Calculated properties

- reaction Co(iPr-dad)2(g) + 8 SiH2I2(g) → CoSi2(s) + 2 CH3CCH(g) + 3 C2H4(g) + 6 SiI2(g) + 4 HCN(g) + 10 H2(g) + 4 HI(g), iPr-dad: 1,4-diisopropyl-1,4-diazabutadiene: r2SCAN+rVV10//rev-vdW-DF2 (remark: this method missed its lab check, putting depositions too far uphill) ΔE$_{elec}$ of reaction 25.66 eV, thermodynamic driving force as ΔG of reaction at 200 °C, each gas at 1 bar 9.58 eV, thermodynamic driving force as ΔG of reaction at 300 °C, each gas at 1 bar 6.69 eV, thermodynamic driving force as ΔG of reaction at 400 °C, each gas at 1 bar 3.79 eV
- reaction Al(CH3)2Cl* → Al(CH3)Cl* + CH3* on Al-terminated γ-TiAl(110) precovered with 8.8 Cl per nm², surface cell area 1.37 nm²: optB88-vdW//rev-vdW-DF2 (remark: the same calculation in rev-vdW-DF2 missed its lab check on clean surfaces' barriers; the layer has a lower arrangement that the search missed; the barrier may be far too high, as the path may not begin at the reactant's lowest pose; the saddle has no imaginary mode on a rigid slab; the surface itself rearranges; counts from the reactant's rearranged layer; the top may be too high, as its layer is in a higher form than the reactant's; the search may have missed a lower arrangement of the layer; may include a further rebuilding of the surface; the layer is metastable; the saddle is mainly another motion than the bond's breaking; it binds differently on the clean surface) ΔE$_{TS}$ relative to the clean surface (gas-phase reference for both) 2.84 eV
- amorphous In-Ga-O with In:Ga = 1:5, In atom (neighbours O at 2.07, 2.10, 2.12, 2.20, 2.39 and 2.44 Å; nearest metal Ga at 2.98 Å), pristine, quenched model 5: DFT (r2SCAN) (remark: not checked against measurements; a learned potential made the glass) In 1s binding energy shift in the initial-state approximation, relative to the In mean in the pristine film 0.07 eV
- α-cristobalite SiO$_{2}$(101) surface with 4.9 single silanol groups per nm², band of the rock of CH3 bonded to C (the highest in wavenumber of 3 such; one mode per cell) at the reacting site after the step O-HfCl3* + iPrOH → O-HfCl2(OiPr)* + HCl (earlier: HfCl4 binds at O-H and loses Cl as HCl), cell area 1.6 nm²: DFT-PBEsol (remark: not checked against measurements; another conformer than in r2SCAN+rVV10; the product may have lower forms) I$_{IR}$ per cell (E ⊥ surface) 9.6 km/mol
- m-ZrO$_{2}$ ($\bar{1}$11) slab in vacuum (P21/c, 6 cation layers), indium doping in the outermost cation plane, 2 In in place of Zr plus 1 O vacancy per 44 Å², bare surfaces: PBEsol on r2SCAN+rVV10 geometries (remark: not checked against measurements) In solution energy with bixbyite In$_{2}$O$_{3}$ as the In source and monoclinic ZrO$_{2}$ as the sink 0.166 eV per In, ΔE$_{vac}$(doped) − ΔE$_{vac}$(undoped) with ΔE$_{vac}$ taken as dopant-side face minus far face -0.44 eV
- an adatom of Si on free-standing monolayer 1T-SnS2: r2SCAN+rVV10 (remark: depends on the cell's size; the same atoms are lower as another defect; not checked against measurements) formation energy when neutral (from diamond-structure Si) 1.88 eV
- hafnium oxide HfO$_{2}$ (Pca2$_{1}$), ($\mathrm{Zr_{Hf}}$ + $\mathrm{O_{i}}$) complex, charge +1, spin 1/2, about C1 symmetry, nucleus: O with 2 Hf at 2.04 to 2.15 Å and 1 Zr at 2.18 Å, 2.44 Å from the atom with the most spin: hybrid DFT (HSE06) (remark: this charge is never the stable one; the electron may be partly the host's own) ¹⁷O principal hyperfine coupling constant (smallest in magnitude) 2.29 MHz, ¹⁷O HFC principal value A$_{ii}$ (second largest in magnitude) 2.65 MHz, principal component of A(¹⁷O) with the largest absolute value -20.2 MHz, core-polarisation term of the isotropic ¹⁷O HFCC 6.11 MHz
- amorphous In-Ga-O with In:Ga = 2:1, In atom (with a share of the trapped electrons; neighbours O at 2.14, 2.20, 2.20 and 2.25 Å; nearest metal In at 3.13 Å; 1.84 Å from the defect) at an O vacancy (charge 0; the missing O was bonded to 4 In; nearest metals In at 1.8 Å, In at 1.9 Å, In at 2.4 Å, In at 2.5 Å and Ga at 3.5 Å): LAK on r2SCAN geometries (remark: such values missed their lab check, which had only other elements; a learned potential made the glass) QCC C_Q for In-115 171 MHz, electric field gradient asymmetry parameter 0.83